{"formula": "Li3Ti4O8", "sg": "C2/m", "case": "Hf substituting for Ti (site 1 of 3), 12.5% Hf", "xc": "DFT-LDA", "density of electronic states g(E) within roughly 0.4 eV on either side of the Fermi level [states/eV per atom]": 0.243}
{"formula": "CaMg2Au2", "sg": "P2/m, #10", "xc": "r2SCAN meta-GGA", "density of electronic states g(E) within roughly 0.4 eV on either side of the Fermi level [states/eV per atom]": 0.432}
{"formula": "Mg3Sc3CuGe2", "sg": "P31m, #157", "case": "Pb replacing Ge (Pb_{Ge}), 1 in every 6 substituted", "xc": "r2SCAN meta-GGA", "density of electronic states g(E) within roughly 0.4 eV on either side of the Fermi level [states/eV per atom]": 0.435}
{"formula": "SrAs3", "sg": "C2/m, #12", "case": "P replacing As (P_{As}) (3-fold site), 1 in every 48 substituted", "xc": "r2SCAN meta-GGA", "density of electronic states g(E) within roughly 0.4 eV on either side of the Fermi level [states/eV per atom]": 0.087}